Crystal, Method, Minimum bond length from adsorbed-species oxygen to surface molybdenum [angstrom], Minimum bond length from adsorbed-species carbon to surface molybdenum [angstrom], O-C bond length of the adsorbed species [angstrom], Length of the longest C-C bond within the adsorbed species [angstrom]
cyclo[CCH(O)CCHCHCH] adsorbed on Mo(111), rev-vdW-DF2, 2.12, 2.25, 1.44, 1.54